{"compound": "elemental silicon (Si)", "system": "Mn–B defect pair (Mn_i–B_Si), charge 0, spin 2, about Cs symmetry, nucleus: Si with 4 Si at 2.35 to 2.42 Å and 1 Mn at 2.81 Å, 2.81 Å from the atom with the most spin, mean of 2 alike", "method": "PBEsol on HSE06 geometries", "remark": "the isotropic part lacks core polarization", "isotropic hyperfine interaction with the ²⁹Si nucleus [MHz]": -4.14, "²⁹Si anisotropic hyperfine parameter b (with A∥ = a + 2b) [MHz]": -0.22}